{"formula": "NiY5Se4", "sg": "#87", "case": "+1.6% isotropic strain within the (001) plane", "xc": "SOGGA", "density of states within about 0.2 eV of the Fermi energy [states/eV per atom]": 0.739}